Simulation summary

r2SCAN run on CuInS₂ [Pnma, orthorhombic], (100) surface plane, 12.8 Å film finished: ionization potential = 5.91 eV [experiment: CuInS2 (I-42d): ionisation energy 5.05 eV]
HSE06 run on N₃WY [Ama2, orthorhombic], (100) surface plane, 3.7 Å film finished: ionization potential = 4.87 eV
PBEsol run on Ba₂Hf₃O₈ [C2/m, monoclinic], (110) surface plane, 5.7 Å film finished: ionization potential = 4.98 eV
HSE06 run on AsCa₂MgP [Cmc2₁, orthorhombic], (010) surface plane, 7.9 Å film finished: ionization potential = 3.62 eV
TASK run on BiNaSr [P6̄2m, hexagonal], (101̄0) surface plane, 21.6 Å film finished: ionization potential = 2.73 eV
HSE06 run on ReTe2, neutral Te vacancy (site 2 of 4) in a sheet, 36-atom cell (remark: doubtful) finished: ionization potential = 4.76 eV
PBEsol run on Pb3CdSSe3 [Cm], (010) surface, 4.2 Å film finished: ionization potential = 4.94 eV
HISS+SOC run on BaO₃Pd [C2/m, monoclinic], (110) surface plane, 9.7 Å film finished: ionization potential = 5.67 eV
GAM run on wolframite-type NbO₄Sc [P2/c, monoclinic], (110) surface plane, 3.7 Å film finished: ionization potential = 6.89 eV
SCAN+rVV10 run on PdSe₄Sn [C2/m, monoclinic], 2D sheet, 4 layers finished: ionization potential = 5.61 eV
HSE06 run on InGa2As3 [C2], (100) surface, 12.3 Å film finished: ionization potential = 5.25 eV
SCAN+rVV10 run on Ga₃InPSb₃ [P1, triclinic], (010) surface plane, 10.7 Å film finished: ionization potential = 4.80 eV
LDA run on GeSi [Pmma, orthorhombic], (001) surface plane, 16.6 Å film, hydrogen-capped finished: ionization potential = 4.66 eV
r2SCAN run on CsMgBi [P4/nmm], (100) surface, 10.0 Å film finished: ionization potential = 3.10 eV
TASK run on ClHLi₂O [P4mm, tetragonal], 2D sheet, 2 layers (remark: doubtful) finished: ionization potential = 9.23 eV
BLYP run on scheelite-type IO₄Rb, (001) surface plane, 12.9 Å film finished: ionization potential = 7.56 eV
HSE12s run on HfPt₂S₃Se₃, 2D sheet (remark: doubtful) finished: ionization potential = 6.20 eV
HISS run on Ag₂AsBa₂Sb [P6̄m2, hexagonal], (112̄0) surface plane, 9.4 Å film finished: ionization potential = 3.86 eV
r2SCAN run on Cu₃InO₂ [Cmce, orthorhombic], (110) surface plane, 9.2 Å film finished: ionization potential = 4.67 eV
r2SCAN+SOC run on In2GaP2Sb [Cm], (010) surface, 4.2 Å film finished: ionization potential = 5.38 eV
WC run on MgPb₂Se₄Sn [C2/m, monoclinic], (010) surface plane, 8.3 Å film finished: ionization potential = 4.66 eV
HSE06 run on Se₄SnTl₂Zn [I4̄2m, tetragonal], (100) surface plane, 12.0 Å film finished: ionization potential = 6.20 eV
PBEsol run on AlGaSe₃ [R3c, rhombohedral], (112̄0) surface plane, 9.7 Å film (remark: doubtful: the cells may differ in a second way, such as a distortion that only some of them made, so their differences needn't come from the stated change) finished: ionization potential = 5.81 eV
HSE06 run on As2S2Se, P substituting for As (site 2 of 2) in a sheet, 1 in 8 (remark: doubtful) finished: ionization potential = 6.19 eV